DFT results

MoOCl3* → MoCl3* + O* on Mo(110) precovered with 10.7 Si/nm² (surface cell area 1.12 nm²) was studied in harmonic transition-state theory on RPBE//rev-vdW-DF2 (remark: the surface itself rearranges; only an estimate, as no saddle converged; may be too fast, as any rise to the separated fragments isn't counted), where its log10 of the forward rate coefficient in s⁻¹ at 200 °C equals 13.0, its log10 of the forward rate coefficient in s⁻¹ at 300 °C equals 13.1, its log10 of the forward rate coefficient in s⁻¹ at 400 °C equals 13.1 and its log10 of the reactive sticking coefficient at 300 °C equals -1.1. CHCCHCHCCH2C* dissociation to CCH2CCHCHCC* + H* at the (100) surface of iridium was studied in harmonic transition-state theory on r2SCAN+rVV10//rev-vdW-DF2 (remark: the same calculation in rev-vdW-DF2 missed its lab check on barriers), where its log10 of the forward rate coefficient in s⁻¹ at 200 °C equals 4.2, its log10 of the forward rate coefficient in s⁻¹ at 300 °C equals 5.8, its log10 of the forward rate coefficient in s⁻¹ at 400 °C equals 6.9 and its log10 of the site-normalized backward rate constant in s⁻¹ at unit coverages, 300 °C equals 6.2. the dissociation of adsorbed H2O into adsorbed OH and H on Ru(10-15) at an EtCp precoverage of 1.8 nm⁻² (surface cell area 1.69 nm²) was studied in harmonic transition-state theory on optB88-vdW//rev-vdW-DF2 (remark: the same calculation in rev-vdW-DF2 missed its lab check on clean surfaces' barriers), where its log10 of the forward rate coefficient in s⁻¹ at 200 °C equals 7.8, its log10 of the forward rate coefficient in s⁻¹ at 300 °C equals 8.7, its log10 of the forward rate coefficient in s⁻¹ at 400 °C equals 9.3 and its log10 of the site-normalized backward rate constant in s⁻¹ at unit coverages, 300 °C equals 1.1. Within harmonic transition-state theory on r2SCAN+rVV10//rev-vdW-DF2, the reaction Ni(Me-amd)* → Ni(CH3NC(CH3)NCH2)* + H* on Al-terminated NiAl(100) (Me-amd: N,N'-dimethylacetamidinate) (remark: the same calculation in rev-vdW-DF2 missed its lab check on barriers; the barrier may be too low, as DFT didn't follow the whole path) is found to have a log10 of the forward rate coefficient in s⁻¹ at 200 °C of 9.0, a log10 of the forward rate coefficient in s⁻¹ at 300 °C of 9.7, a log10 of the forward rate coefficient in s⁻¹ at 400 °C of 10.2 and a log10 of the site-normalized backward rate constant in s⁻¹ at unit coverages, 300 °C of 6.2.